Calculated properties

Within r²SCAN with HSE06 band edges, Tm on Zn's site in Mg3ZnS4 (space group P-43m) (remark: further charges may be stable; 4f levels left out) is found to have a (+/0) donor level above the valence band of 3.60 eV and a (+/0) donor level below the conduction band of 0.49 eV.

Within HSE06, Be on B's site in Al4B6O15 (space group R3) (site 9b at 0.18 0.04 0.31) (remark: further charges may be stable) is found to have a (0/−) acceptor level above the valence band of 1.32 eV and a (0/−) acceptor level below the conduction band of 6.44 eV.

A Zn interstitial in Zn₃BeSe₄ (zinc beryllium selenide) (space group I4̄2m, No. 121) was studied in HSE06, where its (2+/+) double donor level above the valence band equals 2.10 eV, its (2+/+) double donor level below the conduction band equals 0.88 eV, its (+/0) donor level above the valence band equals 2.16 eV and its (+/0) donor level below the conduction band equals 0.81 eV.

A complex of the Hf vacancy and the O vacancy in ferroelectric orthorhombic HfO₂ was studied in r2SCAN (remark: v_Hf–v_O(-4) may not be converged), where its (3−/4−) transition level above the valence band equals 4.69 eV.